Calculated properties

- TaMoSe3Te (space group P3m1): LDA E_f -0.6 eV per atom
- RhCo (space group P63/mmc): MACE-MPA-0 (machine-learned potential) E_f 0.1 eV per atom
- TiTaSi4 (space group Amm2): PBE E_f -0.4 eV per atom
- NbS6W2 (space group Cm), sheet, 1L nanosheet: LDA (remark: doubtful: it includes the strain energy of another functional's geometry) E_f -1.1 eV per atom